Simulation summary

r2SCAN+rVV10 run on monoclinic Ho3GaTe2 (space group C2/m), temperature: 300 (remark: without scattering by electrons; metallic, and in good metals electrons carry most of the heat; the lattice part leaves out scattering by electrons, so may be too high) finished: lattice thermal conductivity along the most conductive direction at room temperature (BTE, r2SCAN) = 10.25 W m-1 K-1, isotopically pure average lattice thermal conductivity at room temperature (r2SCAN, BTE) = 9.54 W m-1 K-1, lattice thermal conductivity along the a axis at room temperature from the Boltzmann transport equation with r2SCAN = 10.19 W m-1 K-1, phonon thermal conductivity along b at room temperature from r²SCAN Boltzmann transport calculations = 8.78 W m-1 K-1, lattice contribution to the c-axis thermal conductivity at room temperature from Boltzmann transport theory at the r2SCAN level = 9.61 W m-1 K-1
r²SCAN run on hexagonal CaAu2In (space group P6_3/mmc), wavelength: 633, thickness: 10 finished: CIE 1976 colour parameter b* = 21, chroma = 21, solar absorptance of a flat surface = 27 %, visible light transmittance of a film 10 nm thick = 45 %, spectral bandwidth of optical hyperbolicity = 0.00 eV, 633 nm reflectivity contrast between light polarizations = 24 points